Calculations on RbF (100) [Fm-3m] covered by GaAs (100) [F-43m] with r2SCAN+rVV10 yield an interfacial work of separation of 0.542 J/m2, a shortest interatomic distance across the interface of 2.05 Å and an interfacial dipole shift of 2.64 eV.

Calculations on Pm-3m HoTl(110) on Fd-3m Bi2Ru2O7(110) with r2SCAN+rVV10 yield an interfacial work of separation of 3.70 J/m2, a shortest interatomic distance across the interface of 2.01 Å and a contact potential difference Φ(film) − Φ(substrate) of -0.525 eV.

Calculations on AlSi on amorphous HfO2 with r2SCAN (remark: a learned potential made the glass) yield a vacuum work function of the separated metal slab of 4.16 eV and a work per unit area to separate the interface without relaxation of 2.35 J/m2.

Calculations on KNbO$_3$ (010) [Amm2] covered by NbSi$_2$ (10-10) [P6$_2$22] with r2SCAN+rVV10 yield a shortest interatomic distance across the interface of 1.71 Å and an interfacial dipole shift of -0.541 eV.

With r2SCAN with HSE06 band edges, we obtain for Sb on SiGe (001) (remark: this method failed a lab check: a barrier's change between two nitrides or other such compounds on Si or Ge) an n-type Schottky barrier height of 0.538 eV and a p-type Schottky barrier height of 0.497 eV.

Calculations on SiO$_2$ (001) [P4$_1$2$_1$2] covered by ZrO$_2$ (100) [P4$_2$/nmc], fit 3 with r2SCAN+rVV10 yield a shortest interatomic distance across the interface of 1.66 Å and an interfacial dipole shift of -3.20 eV.

With r2SCAN+rVV10 with HSE06 band edges, we obtain for the PtSe$_2$ (0001) [P-3m1]/PbTe (100) [Fm-3m] contact (remark: this method failed a lab check: a barrier's change between two metals on one substrate) a p-type Schottky barrier height of 0.212 eV.

Calculations on Ba$_2$Nb$_5$O$_9$ (001) [P4/mmm] covered by PtSi (100) [Pnma] with r2SCAN+rVV10 yield an interfacial work of separation of 1.64 J/m2, a shortest interatomic distance across the interface of 1.73 Å and a contact potential difference Φ(film) − Φ(substrate) of 2.06 eV.

Calculations on CdSe (110) [F-43m] covered by LaPt$_2$ (110) [Fd-3m] with r2SCAN+rVV10 (remark: this method failed a lab check: work of separation) yield an interfacial work of separation of 1.58 J/m2.

Calculations on the Rb$_2$PtS$_2$ (001) [Immm]/Cu$_2$CdGeTe$_4$ (110) [I-42m] interface with r2SCAN+rVV10 with HSE06 band edges yield a valence band step from the substrate to the film of 0.0868 eV and a conduction band step from the substrate to the film of 1.97 eV.

With r2SCAN+rVV10, we obtain for W (110) deposited on wolframite-structured MgWO$_4$ (010) a metal–substrate distance of 1.65 Å.

With r2SCAN, we obtain for Al$_3$Be on top of a-HfO$_2$ (remark: a learned potential made the glass; this method failed a lab check: effective work function on HfO₂) an EWF of 3.39 eV.

With r2SCAN+rVV10 with HSE06 band edges, we obtain for Zr(0001) on a BaSnF6(01-12) substrate (remark: this method failed a lab check: a barrier's change between two metals on one substrate) an n-type Schottky barrier height of 0.392 eV and a p-type Schottky barrier height of 7.36 eV.

With r2SCAN+rVV10, we obtain for MoO$_3$ (100) [Pnma] covered by LaN (100) [Fm-3m] an interfacial work of separation of 1.14 J/m2, a shortest interatomic distance across the interface of 2.63 Å and an interfacial dipole shift of -3.57 eV.

Calculations on GdScO$_3$ (001) [Pnma] covered by Au (110) [Fm-3m] with r2SCAN+rVV10 yield a shortest interatomic distance across the interface of 2.16 Å and an interfacial dipole shift of 0.316 eV.

With r2SCAN, we obtain for Be on CdSe(10-10) an interfacial energy σ of 1.28 J/m2.

Calculations on HoMg (100) [Pm-3m] covered by Sn (101) [I4$_1$/amd], fit 4 with r2SCAN+rVV10 yield an interfacial work of separation of 2.44 J/m2, a shortest interatomic distance across the interface of 2.96 Å and a contact potential difference Φ(film) − Φ(substrate) of 1.07 eV.

With r2SCAN+rVV10 with HSE06 band edges, we obtain for the WSi$_2$N$_4$/WSeTe vdW heterojunction (remark: this method failed a lab check: barrier for holes) a valence band step from the top layer to the bottom layer of 1.10 eV.

With r2SCAN+rVV10 with HSE06 band edges, we obtain for P213 RhSi(110) on P-4m2 AlInAs2(112) [zincblende (110)] (remark: this method failed a lab check: a barrier's change between two metals on one substrate) an n-type Schottky barrier height of 0.659 eV and a p-type Schottky barrier height of 0.739 eV.

Calculations on I4/mmm Rb2HgO2(101) on F-43m GaP(100), fit 2 with r2SCAN+rVV10 yield an interfacial work of separation of 0.813 J/m2, a shortest interatomic distance across the interface of 1.87 Å and an interfacial dipole shift of -3.42 eV.

Calculations on La$_3$GaO$_6$ [Cmc2$_1$, No. 36] with r2SCAN yield a magnetic moment of 0.00 μB/atom.

Calculations on P4mm PbTiO3(100) on P-43m Cu3NbSe4(100) with r2SCAN+rVV10 yield a shortest interatomic distance across the interface of 1.85 Å.

With r2SCAN+rVV10, we obtain for Pd(111) on C-ended W2C(110) (ζ-Fe2N structure) an interfacial work of separation of 3.62 J/m2, a min(W$_{sep}$, 2γ_metal) of 3.62 J/m2 and a metal–substrate distance of 1.81 Å.

With r2SCAN+rVV10 with HSE06 band edges, we obtain for the Ir$_4$Si$_5$ (001) [P2$_1$/m]/LaSb$_5$O$_{12}$ (10-11) [R-3m] contact (remark: this method failed a lab check: a barrier's change between two metals on one substrate) an n-type Schottky barrier height of 0.908 eV and a p-type Schottky barrier height of 3.80 eV.

Calculations on the Pt (110) [Fm-3m]/Ca$_3$VN$_3$ (001) [Cmcm] contact, fit 3 with r2SCAN+rVV10 with HSE06 band edges (remark: this method failed a lab check: a barrier's change between two metals on one substrate) yield an n-type Schottky barrier height of 1.30 eV and a p-type Schottky barrier height of 0.603 eV.

With r2SCAN+rVV10 with HSE06 band edges, we obtain for Fm-3m Al(100) on R-3m RbTbSe2(10-14), fit 2 (remark: this method failed a lab check: a barrier's change between two metals on one substrate; 4f levels left out) an n-type Schottky barrier height of 0.838 eV and a p-type Schottky barrier height of 1.70 eV.

Calculations on CuScSeS [C2/m, No. 12] with TASK yield an excess of the minimum direct energy gap over E$_g$ (DFT, TASK functional) of 0.08 eV.

Calculations on the a-Sc$_{0.6}$Al$_{0.4}$O$_{1.5}$–GaN interface with r2SCAN with hybrid band edges (remark: a learned potential made the glass; this method failed a lab check: barrier for electrons) yield an electron tunneling barrier of 2.18 eV.

Calculations on the Nb (110) [Im-3m]/TaVO$_5$ (100) [Pnma] contact with r2SCAN+rVV10 with HSE06 band edges (remark: this method failed a lab check: a barrier's change between two metals on one substrate) yield an n-type Schottky barrier height of 0.0916 eV and a p-type Schottky barrier height of 3.41 eV.

Calculations on the GaSb–In$_{0.4375}$Al$_{0.125}$Ga$_{0.4375}$As$_{0.75}$Sb$_{0.25}$ heterointerface, pseudomorphic on GaSb(001) with HSE06+SOC yield a conduction band step from the first layer to the second layer of -0.605 eV, a valence band step from the second layer to the first layer of 0.336 eV, a computed band gap of the first layer of 0.589 eV and a computed band gap of the second layer of 0.321 eV.

With r2SCAN+rVV10 with HSE06 band edges, we obtain for the AuSn (0001) [P6$_3$/mmc]/KLaO$_2$ (0001) [R-3m] contact (remark: this method failed a lab check: a barrier's change between two metals on one substrate) an n-type Schottky barrier height of 3.49 eV and a p-type Schottky barrier height of 1.64 eV.

With r2SCAN+rVV10 with HSE06 band edges, we obtain for the CeO$_2$ (111) [Fm-3m]/YOF (0001) [R-3m] interface a valence band step from the substrate to the film of -0.365 eV and a conduction band step from the substrate to the film of -3.55 eV.